Computed values

orthorhombic ZrLi2Cs2Se4 (space group C222)
functional: r2SCAN+D3(BJ)-ATM
theoretical Eg: 2.91 eV

LaZrPd2Sb2 (space group P-3m1)
functional: LDA
theoretical Eg: 0.00 eV

BeZn2CdTe4 (space group P-42m)
functional: HSE06
theoretical Eg: 2.24 eV

orthorhombic AlAuTa2 (space group Cmm2)
functional: HSEsol+SOC
theoretical Eg: 0.00 eV